Simulation summary

monoclinic CaGeP₂O₈ (C2/c), Bi_Ge, 1 out of 4 / GGA-PBEsol / total spin magnetic moment of the cell 1 μ_B / largest local magnetic moment (spin contribution) 0.143 μ_B
ZrSnS2Se2 (Pmn21), sheet, 1 layer / LDA / calculated Eg (direct) 0.779 eV